First-principles data

DFT-r2SCAN predicts that Ag2AuAl in P4/mmm has an elastic constant C13 of 104.7 GPa, an elastic constant C33 of 131.5 GPa, an elastic constant C44 of 38.73 GPa, a Poisson's ratio (Hill average) of 0.380, a longitudinal speed of sound in a polycrystal of 3.818 km/s and a transverse speed of sound in a polycrystal of 1.679 km/s.
DFT-r2SCAN gives Co4Ni3 in I4/mmm, No. 139 an elastic constant C13 of 167.3 GPa, an elastic constant C33 of 297.4 GPa, an elastic constant C44 of 151.3 GPa, a largest spin moment on one atom of 1.964 μB, a Poisson's ratio (Hill average) of 0.287 and a longitudinal speed of sound in a polycrystal of 6.265 km/s.
DFT-PBEsol gives Fr2SnH6 in P-3m1, No. 164 an elastic constant C13 of 10.24 GPa, an elastic constant C33 of 20.11 GPa, an elastic constant C44 of 11.84 GPa, a Poisson's ratio (Hill average) of 0.242, a longitudinal speed of sound in a polycrystal of 2.325 km/s and a transverse speed of sound in a polycrystal of 1.356 km/s.
DFT-PBEsol gives CsFe2As2 in I4/mmm, No. 139 an elastic constant C13 of 34.89 GPa, an elastic constant C33 of 75.54 GPa, an elastic constant C44 of 35.26 GPa, a largest spin moment on one atom of 0.906 μB, a Poisson's ratio (Hill average) of 0.258 and a longitudinal speed of sound in a polycrystal of 3.823 km/s.
DFT-PBEsol gives Ni3Sb in I4/mmm, No. 139 an elastic constant C13 of 169.9 GPa, an elastic constant C33 of 241.8 GPa, an elastic constant C44 of 74.47 GPa, a Poisson's ratio (Hill average) of 0.360, a longitudinal speed of sound in a polycrystal of 5.242 km/s and a transverse speed of sound in a polycrystal of 2.451 km/s.
DFT-PBEsol gives CaYSe2 in R-3m, No. 166 an elastic constant C13 of 49.27 GPa, an elastic constant C33 of 104.3 GPa, an elastic constant C44 of 58.55 GPa, a Poisson's ratio (Hill average) of 0.246, a longitudinal speed of sound in a polycrystal of 4.973 km/s and a transverse speed of sound in a polycrystal of 2.888 km/s.
DFT-r2SCAN gives Mg2GeS4 in P-3m1, No. 164 (on the lattice of Mg2SiS4) an elastic constant C13 of 38.18 GPa, an elastic constant C33 of 160.8 GPa, an elastic constant C44 of 32.04 GPa, a Poisson's ratio (Hill average) of 0.291, a longitudinal speed of sound in a polycrystal of 5.975 km/s and a transverse speed of sound in a polycrystal of 3.243 km/s.
DFT-PBEsol predicts that InScSe2 in P4/mmm has an elastic constant C13 of 30.79 GPa, an elastic constant C33 of 134.4 GPa, an elastic constant C44 of 9.61 GPa, a Poisson's ratio (Hill average) of 0.349, a longitudinal speed of sound in a polycrystal of 4.002 km/s and a transverse speed of sound in a polycrystal of 1.929 km/s.
DFT-PBEsol gives HfNi7 in P-6m2 an elastic constant C13 of 143.7 GPa, an elastic constant C33 of 358.3 GPa, an elastic constant C44 of 63.77 GPa, a largest spin moment on one atom of 0.329 μB, a Poisson's ratio (Hill average) of 0.345 and a longitudinal speed of sound in a polycrystal of 5.344 km/s.
DFT-r2SCAN predicts that HfZrIr2Co2In2 in P-4m2, No. 115 has an elastic constant C13 of 142.9 GPa, an elastic constant C33 of 241.3 GPa, an elastic constant C44 of 100.6 GPa, a largest spin moment on one atom of 1.397 μB, a Poisson's ratio (Hill average) of 0.312 and a longitudinal speed of sound in a polycrystal of 4.680 km/s.
DFT-r2SCAN predicts that Fe3Pt12Cu in P4/mmm (remark: not the ground state) has an elastic constant C13 of 206.3 GPa, an elastic constant C33 of 329.4 GPa, an elastic constant C44 of 112.1 GPa, a largest spin moment on one atom of 3.576 μB, a Poisson's ratio (Hill average) of 0.339 and a longitudinal speed of sound in a polycrystal of 4.472 km/s.
DFT-PBEsol predicts that VPd5Si in P4/mmm, No. 123 (on the lattice of TiPd5Si) has an elastic constant C13 of 138.7 GPa, an elastic constant C33 of 280.7 GPa, an elastic constant C44 of 82.18 GPa, a largest spin moment on one atom of 1.394 μB, a Poisson's ratio (Hill average) of 0.316 and a longitudinal speed of sound in a polycrystal of 5.436 km/s.
DFT-PBEsol predicts that Zr2CoNiPb2 in P-4m2, No. 115 has an elastic constant C13 of 75.67 GPa, an elastic constant C33 of 222.4 GPa, an elastic constant C44 of 38.61 GPa, a largest spin moment on one atom of 0.496 μB, a Poisson's ratio (Hill average) of 0.323 and a longitudinal speed of sound in a polycrystal of 4.335 km/s.